Computed values

crystal  system  theory  Si-As distance (bond to the leaving group) [Å]  Si-O distance (new bond) [Å]  angle between the new bond and the bond to the leaving group [degrees]
intermediate in the aqueous oxidation of the Si-As bond of SiF3-AsH2 (a cluster model of arsenic-doped silicon) by HO2⁻  3 further explicit waters, etchant at 1 mol/L, multistep oxidation; at this point: adduct  B3LYP-D4/C-PCM  2.400  1.771  86